First-principles data

Formula, Symmetry, System, Theory, Remark, Result
Ag3SiTe4, Pmn21, -, SevenNet-l3i5 (machine-learned potential), -, volume 31.4 Å³/atom
cubic LiNbRuGe, #216, -, PBEsol, -, volume 13.8 Å³/atom
cubic BaS (barium sulfide), #221, under an applied pressure of 1.5 GPa, LDA, doubtful, hole conductivity effective mass (directional harmonic mean) 0.431 m_0
trigonal Sr3Mg2Ag2Bi4, #164, "biaxial ε∥ = -2.4%, (0001) plane", r²SCAN, -, cell parameter a 4.753 angstrom; lattice parameter c 16.98 angstrom; theoretical density 6.816 g/cm3; avg. NN distance rNN 3.000 angstrom; shortest bond length from Bi to its first coordination sphere 2.745 angstrom; d_max from Bi to its first coordination shell 2.968 angstrom
beta-lithium orthotantalate, #15, "uniaxially strained by -3% along [100], zero transverse strain", MACE-MPA-0 (machine-learned potential), -, "strain energy Es 4.274 meV/atom; σ (uniaxial, tension positive) -4.977 GPa"
Co2Pd6Ni, Fmmm, -, r²SCAN, -, net magnetic moment μ 0.77 μB per atom
trigonal Nb3Al2Mo4, #164, under uniaxial strain of -4.5% in the [1-100] direction, rev-vdW-DF2, -, calculated E_gap 0.00 eV
rhombohedral BeZn4S3Se2, #160, -, LAK, -, hole conductivity effective mass (directional harmonic mean) 0.464 m_0
rhombohedral Sc6TeO12, #148, under an applied pressure of 8 GPa, PBE0, -, calculated E_gap 6.50 eV
orthorhombic TaWCu2Rh2, #44, -, r²SCAN, -, DOS near EF (about ±0.2 eV) 0.901 states/eV per atom
orthorhombic V2CrSi6, #21, "biaxial ε∥ = +1%, (100) plane", r²SCAN, -, cell parameter a 4.459 angstrom; unit-cell parameter b 7.869 angstrom; lattice parameter c 6.364 angstrom; theoretical density 4.796 g/cm3; avg. NN distance rNN 2.474 angstrom; shortest bond length from Si to its first coordination sphere 2.466 angstrom
tetragonal YbScRh2Te2, #115, "biaxial ε∥ = +1%, (001) plane", r²SCAN-L, -, volume 22.1 Å³/atom